Calculated properties

We ran r²SCAN on C on O's site next to Nb on Hf's site in monoclinic HfO2 [P21/c] (charge +2, at a 3-fold site of O, C1 symmetry, local vibrational mode: the only one, mainly a stretch of O-C) (remark: its lab check passed, but had no case like this) and found that its change in harmonic wavenumber when the defect's carbon-12 atom is replaced by carbon-13 is -22.9 1/cm and its Δω_harm (¹⁶O → ¹⁸O at an O site 1.42 Å from the defect C) is -17.3 1/cm.